{"compound": "m-Hf0.5Zr0.5O2 (010) slab in vacuum (P21/c, 6 cation layers)", "system": "Hf and Zr in alternate planes, with 4 H2O taken up on each face per 27 Å² cell", "method": "r2SCAN on r2SCAN+rVV10 geometries", "remark": "not checked against measurements", "total energy referenced to the bulk monoclinic (P21/c) crystal and isolated H2O molecules at T = 0 K [meV per cation]": -274.7}
{"compound": "a free-standing (011) film of 8 cation layers cut from monoclinic (P21/c) ZrO2", "system": "with 1 H2O taken up on each face per 38 Å² cell", "method": "r2SCAN on r2SCAN+rVV10 geometries", "remark": "not checked against measurements", "total energy referenced to the bulk monoclinic (P21/c) crystal and isolated H2O molecules at T = 0 K [meV per cation]": 205.1}
{"compound": "a free-standing (-101) film of 8 cation layers cut from monoclinic (P21/c) HfO2", "system": "with 1 H2O taken up on each face per 35 Å² cell", "method": "PBEsol on r2SCAN+rVV10 geometries", "remark": "not checked against measurements", "total energy referenced to the bulk monoclinic (P21/c) crystal and isolated H2O molecules at T = 0 K [meV per cation]": 184.8}